DFT results

We ran RPBE on rescaled rev-vdW-DF2 geometries on N in place of one W atom 3.1 Å below the Si-terminated tetragonal WSi2(112) surface (N relaxes off the site) (remark: the same calculation in rev-vdW-DF2 missed its lab check on pure metals; metastable, as a structure with a displaced host atom lies lower) and found that its substitution energy of N for W (N referenced to gas-phase NH3 minus 3/2 H2, W to solid W) is 3.67 eV and its seg. energy (ref. like site at depth 5.1 Å, negative favors this site) is -1.16 eV.

We ran B2GP-PLYP-D3(BJ)//ωB97X-D3(BJ) on the gas-phase dissociation GeH(GeH3) → GeH + GeH3 (remark: not checked against measurements) and found that its bond dissociation energy (BDE) at 0 K is 2.37 eV.